Computed values

r2SCAN predicts that orthorhombic AgHg<sub>2</sub>BS<sub>4</sub> (space group Pmn2<sub>1</sub>) (remark: signs depend on the cell's orientation) has a piezoelectric modulus e<sub>15</sub> of 0.41 C/m2, a piezoelectric modulus e<sub>24</sub> of 0.31 C/m2, a piezoelectric modulus e<sub>31</sub> of 0.30 C/m2, a piezoelectric modulus e<sub>32</sub> of 0.46 C/m2 and a piezoelectric modulus e<sub>33</sub> of -0.64 C/m2.

r²SCAN+U and HSE06 gives rhombohedral MgMnGa<sub>2</sub>O<sub>6</sub> (magnesium manganese gallium oxide) (space group R3) (remark: signs depend on the cell's orientation) a piezoelectric modulus e<sub>11</sub> of -0.46 C/m2, a piezoelectric modulus e<sub>14</sub> of 0.11 C/m2, a piezoelectric modulus e<sub>15</sub> of -0.22 C/m2, a piezoelectric modulus e<sub>22</sub> of -0.08 C/m2, a piezoelectric modulus e<sub>31</sub> of -0.32 C/m2 and a piezoelectric modulus e<sub>33</sub> of -0.03 C/m2.

r2SCAN predicts that tetragonal LiGeBO<sub>4</sub> (space group I-4) (remark: signs depend on the cell's orientation) has a piezoelectric modulus e<sub>14</sub> of -0.24 C/m2, a piezoelectric modulus e<sub>15</sub> of 0.17 C/m2, a piezoelectric modulus e<sub>31</sub> of 0.18 C/m2 and a piezoelectric modulus e<sub>36</sub> of -0.61 C/m2.

r2SCAN predicts that monoclinic MgCdO<sub>2</sub> (magnesium cadmium oxide) (space group Cm) (remark: signs depend on the cell's orientation) has a piezoelectric modulus e<sub>11</sub> of -0.94 C/m2, a piezoelectric modulus e<sub>12</sub> of 0.35 C/m2, a piezoelectric modulus e<sub>13</sub> of 0.54 C/m2, a piezoelectric modulus e<sub>15</sub> of -0.32 C/m2, a piezoelectric modulus e<sub>24</sub> of 0.78 C/m2 and a piezoelectric modulus e<sub>26</sub> of 0.34 C/m2.

r²SCAN+U and HSE06 predicts that triclinic Ca<sub>4</sub>Al<sub>3</sub>CrSiBO<sub>14</sub> (space group P1) (remark: signs depend on the cell's orientation) has a piezoelectric modulus e<sub>31</sub> of -0.24 C/m2, a piezoelectric modulus e<sub>32</sub> of 0.24 C/m2, a piezoelectric modulus e<sub>33</sub> of -0.25 C/m2, a piezoelectric modulus e<sub>34</sub> of 0.13 C/m2, a piezoelectric modulus e<sub>35</sub> of -0.19 C/m2 and a piezoelectric modulus e<sub>36</sub> of 0.29 C/m2.

r2SCAN predicts that trigonal BaSbAsO<sub>6</sub> (space group P312) (remark: signs depend on the cell's orientation) has a piezoelectric modulus e<sub>14</sub> of -0.07 C/m2 and a piezoelectric modulus e<sub>22</sub> of 0.25 C/m2.

r²SCAN+rVV10 and r²SCAN predicts that tetragonal Cd<sub>5</sub>TeS<sub>4</sub> (space group I-4m2) (remark: signs depend on the cell's orientation) has a piezoelectric modulus e<sub>15</sub> of -0.24 C/m2 and a piezoelectric modulus e<sub>31</sub> of -0.28 C/m2.

r2SCAN predicts that monoclinic LaYO<sub>2</sub>(O<sub>2</sub>) (space group Cm) (remark: signs depend on the cell's orientation) has a piezoelectric modulus e<sub>11</sub> of -0.35 C/m2, a piezoelectric modulus e<sub>12</sub> of 0.15 C/m2, a piezoelectric modulus e<sub>13</sub> of -0.10 C/m2, a piezoelectric modulus e<sub>15</sub> of -0.11 C/m2, a piezoelectric modulus e<sub>24</sub> of -0.11 C/m2 and a piezoelectric modulus e<sub>26</sub> of -0.06 C/m2.

r²SCAN+rVV10 and r²SCAN predicts that monoclinic CaAu<sub>2</sub>F<sub>12</sub> (calcium gold fluoride) (space group C2) (remark: signs depend on the cell's orientation) has a piezoelectric modulus e<sub>34</sub> of -0.01 C/m2 and a piezoelectric modulus e<sub>36</sub> of 0.00 C/m2.

r²SCAN+rVV10 and r²SCAN predicts that monoclinic HgZn<sub>2</sub>Te<sub>3</sub> (mercury zinc telluride) (space group Cc) (remark: signs depend on the cell's orientation) has a piezoelectric modulus e<sub>11</sub> of -0.03 C/m2, a piezoelectric modulus e<sub>12</sub> of 0.02 C/m2, a piezoelectric modulus e<sub>13</sub> of 0.00 C/m2, a piezoelectric modulus e<sub>15</sub> of -0.02 C/m2, a piezoelectric modulus e<sub>24</sub> of -0.04 C/m2 and a piezoelectric modulus e<sub>26</sub> of 0.03 C/m2.

r2SCAN predicts that monoclinic Mg<sub>3</sub>Al<sub>14</sub>O<sub>24</sub> (magnesium aluminum oxide) (space group Cm) (remark: signs depend on the cell's orientation) has a piezoelectric modulus e<sub>11</sub> of -0.13 C/m2, a piezoelectric modulus e<sub>12</sub> of 0.07 C/m2, a piezoelectric modulus e<sub>13</sub> of 0.02 C/m2, a piezoelectric modulus e<sub>15</sub> of 0.06 C/m2, a piezoelectric modulus e<sub>24</sub> of -0.06 C/m2 and a piezoelectric modulus e<sub>26</sub> of 0.06 C/m2.

r²SCAN+U and HSE06 gives Ba3Fe2Ge4O14 (space group C2) (remark: signs depend on the cell's orientation) a piezoelectric modulus e<sub>34</sub> of 0.07 C/m2 and a piezoelectric modulus e<sub>36</sub> of 0.47 C/m2.

r²SCAN+rVV10 and r²SCAN gives trigonal Mg<sub>4</sub>CdTe<sub>5</sub> (magnesium cadmium telluride) (space group P3m1) (remark: signs depend on the cell's orientation) a piezoelectric modulus e<sub>15</sub> of 0.10 C/m2, a piezoelectric modulus e<sub>22</sub> of 0.01 C/m2, a piezoelectric modulus e<sub>31</sub> of 0.12 C/m2 and a piezoelectric modulus e<sub>33</sub> of -0.24 C/m2.

r2SCAN predicts that tetragonal YBi(AsO<sub>4</sub>)<sub>2</sub> (space group I-4m2) (remark: signs depend on the cell's orientation) has a piezoelectric modulus e<sub>15</sub> of 0.39 C/m2 and a piezoelectric modulus e<sub>31</sub> of 0.50 C/m2.

r2SCAN gives tetragonal InGe<sub>2</sub>NbO<sub>8</sub> (space group I-4m2) (remark: signs depend on the cell's orientation) a piezoelectric modulus e<sub>15</sub> of -1.12 C/m2 and a piezoelectric modulus e<sub>31</sub> of -0.13 C/m2.

r2SCAN predicts that tetragonal CdZnGe<sub>2</sub>P<sub>4</sub> (space group I-4) (remark: signs depend on the cell's orientation) has a piezoelectric modulus e<sub>14</sub> of 0.03 C/m2, a piezoelectric modulus e<sub>15</sub> of 0.00 C/m2, a piezoelectric modulus e<sub>31</sub> of -0.01 C/m2 and a piezoelectric modulus e<sub>36</sub> of -0.09 C/m2.